With LAK on r²SCAN geometries, we obtain for an O atom (bonded to 2 In, 1 Ga and 1 Zn; 3.69 Å from the defect) at an O vacancy (charge 0; the missing O was bonded to 2 In, 1 Ga and 1 Zn; nearest metals In at 1.4 Å, Ga at 1.7 Å, Zn at 2.5 Å, In at 2.5 Å and In at 3.7 Å) in amorphous InGaZnO_x (In/Ga/Zn molar ratio 3/1/1) (remark: such values missed their lab check; a learned potential made the glass; the sign means little, as η is near 1) a ¹⁷O quadrupole coupling constant (C_Q) of -1.48 MHz.